{"formula": "Li5NpN4", "sg": "Immm", "xc": "r²SCAN shifted to the HSE06 gap with spin–orbit coupling", "theoretical onset above band gap [eV]": 0.10, "onset of direct absorption at 10 per μm [eV]": 2.06, "direct absorption at 589 nm [per μm]": 13, "efficiency of an ideal solar cell 0.5 μm thick by direct absorption [%]": 25.1}